Computed values

| Crystal | Symmetry | System | Functional | Remark | Result | experiment |
|---|---|---|---|---|---|---|
| Cs₂SiF₆ | Fm-3m | - | r2SCAN+D3(BJ) | - | energy of formation -3.41 eV per atom | formation enthalpy -2801 kJ/mol, or -3.226 eV/atom (298 K) |
| Ti₃MoS₈ | P-6m2 | [11-20] axis strained uniaxially by +2.4% | DFT (LDA) | doubtful | density of states within about 0.4 eV of the Fermi level 0.307 states/eV per atom | - |
| Na₃Pb₂ | C2/m | strained +3% in shear between [001] and [010] | DFT (LDA) | doubtful | density of states within about 0.2 eV of the Fermi level 0.303 states/eV per atom | - |
| h-BN | P63/mmc | +2% uniaxial strain along [11-20] | GFN1-xTB (tight binding) | - | lowest optical phonon at the zone centre (negative if imaginary) 18.47 cm⁻¹ | - |